Computed values

r2SCAN+rVV10 predicts that Mg4(CN2)3Cl2 (P-3m1) has a bulk modulus B_0 of 52 GPa.
DFT (PBEsol) predicts that Mg11Zn4ScS16 (I4/mmm) has a modulus of elasticity in shear of 50 GPa and an E-modulus of 124 GPa.
In the lab, NbPt (phase not stated) shows a band gap of 0 eV (a metal, no gap). r2SCAN meta-GGA gives NbPt (P4/nmm) a calculated energy gap of 0.0 eV.
r2SCAN meta-GGA gives Cu3Ru4O12 (Im-3) a calculated energy gap of 0.0 eV.
r2SCAN meta-GGA predicts that La3AuN (Pnma) has a modulus of elasticity in shear of 27 GPa and an E-modulus of 73 GPa.
HSE06+D3 predicts that Bi3Ga2IrO9 (P-3) has a net magnetic moment μ of 0.0 Bohr magnetons per atom.
r2SCAN+rVV10 predicts that PrC16Br2 (Imma) has a modulus of elasticity in shear of 62 GPa and an E-modulus of 149 GPa.
r2SCAN meta-GGA gives Al3BO6 (P21/m) a net magnetic moment μ of 0.0 Bohr magnetons per atom.
r2SCAN+U gives Ni2Sc2O7 (Fd-3m) a modulus of elasticity in shear of 139 GPa and an E-modulus of 347 GPa.
r2SCAN meta-GGA predicts that PtBiSb (P213) has a modulus of elasticity in shear of 49 GPa and an E-modulus of 126 GPa.
r2SCAN meta-GGA gives Li3Hf6N8 (P-3m1) a bulk modulus B_0 of 176 GPa.
r2SCAN meta-GGA predicts that ordered Hf0.2Ti0.8N (C2/m) has a formation energy from the elements of -1.9 eV/atom.
r2SCAN meta-GGA predicts that a (10-1)-oriented surface of Ni7PdSi8 (P-1) (no spin) has a surface energy σ of 1.8 J/m2.
r2SCAN meta-GGA gives Ti2InSnC (P3m1) a density of 6.63 g/cm3, a formation energy ΔE_cp relative to the most competing phases of 164 meV per atom, a cohesive energy per atom of 5.00 eV/atom and a density of states at the Fermi energy of 0.54 per eV per atom.
DFT (PBEsol) predicts that a dilute Cu solute in Hf2Zr2WC5 (P63/mmc) has a copper heat of solution of 2.46 eV, a ΔH_sol(Cu) at saturation of 2.46 eV, a ΔV per Cu atom of 10.5 Å³ and a heat of solution at saturation minus that from the element of 0.00 eV.
r2SCAN meta-GGA predicts that HfTa2N3 (P3112) has a formation energy from the elements of -1.3 eV/atom.
HSE06 hybrid DFT predicts that RbTaV2O8 (P2/c) has a calculated energy gap of 3.9 eV.
r2SCAN meta-GGA predicts that Li6O2Te (Fd-3m) has a modulus of elasticity in shear of 34 GPa and an E-modulus of 82 GPa.
r2SCAN meta-GGA gives YNiSn (Pnma) a modulus of elasticity in shear of 48 GPa and an E-modulus of 124 GPa.
r2SCAN meta-GGA gives Co3Ir4 (P63/m) a net magnetic moment μ of 0.9 Bohr magnetons per atom.
r2SCAN meta-GGA gives a (130)-oriented surface of SrCuScS3 (Cmcm) an ionization energy of 4.2 eV.
r2SCAN+rVV10 gives a (130)-oriented surface of Pt2AgAu3 (Cmcm) a surface energy σ of 1.5 J/m2.
r2SCAN meta-GGA gives Mg3V3O8 (R-3m) a net magnetic moment μ of 0.0 Bohr magnetons per atom.
r2SCAN meta-GGA gives Ni3In2Sb (P-6m2) a net magnetic moment μ of 0.0 Bohr magnetons per atom.
r2SCAN meta-GGA predicts that a (113)-oriented surface of Al4SnSb2Te (P-42m) has a surface energy σ of 0.7 J/m2.
DFT (PBEsol) gives BiAs3O6 (P4332) a calculated energy gap of 3.2 eV.
derived from HSE06, and from the study of self-trapping (r2SCAN, with the carrier's self-interaction removed), with any spin-orbit correction gives Mg3Zn16AlO(OH)20F19 (P1) a calculated band gap (including any spin-orbit correction) minus the self-trapped hole level depth of 1.80 eV.
As measured, Al0.5In0.5P (alloy, F-43m) has a smallest direct gap of 2.61 eV (film, 6e+17 carriers per cm³, p-type cladding layer in laser structure, photoreflectance). HSE06 hybrid DFT predicts that InAlP2 (P-4m2) has a calculated smallest valence-to-conduction band separation at the same k-point of 2.48 eV, a density of 3.69 g/cm3 and a formation energy ΔE_cp relative to the most competing phases of 16 meV per atom.
r2SCAN meta-GGA predicts that a (100)-oriented surface of CaPt3Ti4O12 (Im-3) has a surface energy σ of 2.0 J/m2.
r2SCAN meta-GGA gives ThRu2Ge2 (I4/mmm) a net magnetic moment μ of 0.0 Bohr magnetons per atom.
r2SCAN+rVV10 predicts that a (102)-oriented surface of thorium monosilicide (Pnma) has a surface energy σ of 1.5 J/m2.
derived from HSE06, and from the study of self-trapping (r2SCAN+rVV10, with the carrier's self-interaction removed), with any spin-orbit correction gives (NH4)2C2O4·H2O (Pba2) a calculated band gap (including any spin-orbit correction) minus the self-trapped hole level depth of 1.30 eV.